{"compound": "LuCr4Si8", "space_group": "I4/mmm", "method": "PBE", "a-axis length [Å]": 8.357, "unit cell dimension c [Å]": 4.921}